Simulation summary

* a free-standing (100) film of 6 cation layers cut from polar orthorhombic (Pca21) HfO2, polar axis c, at -3% biaxial strain, bare: one-shot HSE06 on r2SCAN+rVV10 orbitals and geometries (remark: not checked against measurements; the k-mesh can miss a band edge) electron affinity (from the bulk band edge, mean of both faces) 2.84 eV
* slab model of the orthorhombic Pca21 Hf0.5Zr0.5O2 (111) surface (free-standing, 5 cation layers), polar axis c, Hf and Zr in alternate planes, 1×2 cell, with 1 × (F⁻ added on the positive face and O replaced by F on the negative face) per 91 Å² cell: r2SCAN+rVV10 (remark: not checked against measurements; the k-mesh can miss a band edge) electron affinity (from the bulk band edge, polarization's positive face) 2.62 eV, electron affinity (from the bulk band edge, polarization's negative face) 3.19 eV
* a free-standing (100) film of 6 cation layers cut from antipolar orthorhombic (Pbca) ZrO2, indexed on a 10.1 × 5.3 × 5.1 Å cell, with 1 × (3 O replaced by 2 N) on each face per 27 Å² cell: one-shot HSE06 on r2SCAN+rVV10 orbitals and geometries (remark: not checked against measurements; the k-mesh can miss a band edge) electron affinity (from the bulk band edge, mean of both faces) 1.31 eV